## hydroxylated monoclinic HfO2(-111) surface (2.3 terminal OH/nm², 2.3 bridging OH/nm²), surface Hf atom (bonded to 6 O, and to S of the adsorbate; 1.6 Å below the adsorbate-free surface's top heavy atom) beside reacted COS (turned into CHO2S (with OH from the slab, on Hf)), coverage 0.76 per nm²
r2SCAN ΔSCF on r2SCAN+rVV10 geometries results
remark: its lab check passed, but had no case like this; its calibration, in a metal, may not carry over; other products may be lower; less sure for a transition metal in a compound
EB(Hf 4f7/2) (adsorbate-free surface E_vac = 0, calibrated to one experimental line): 21.50 eV